a single S adatom on Ta(110) / DFT (PBEsol) (remark: not checked against measurements) / adsorption energy relative to the free atom (negative = bound): -7.079 eV
a single Pt adatom on bare NiAl(110) / r²SCAN+rVV10 (remark: this method missed its lab check on metal adatoms) / adsorption energy relative to the free atom (negative = bound): -5.698 eV
a single Sn adatom on Hf(0001) / RPBE (remark: the same calculation in r2SCAN+rVV10 missed its lab check on metal adatoms; the slab's magnetism may be an artefact) / adsorption energy relative to the free atom (negative = bound): -3.645 eV
a single Ti adatom on monolayer WSe2 under 1.5% of biaxial tension / r²SCAN+rVV10 (remark: this method missed its lab check on metal adatoms) / adsorption energy relative to the free atom (negative = bound): -1.601 eV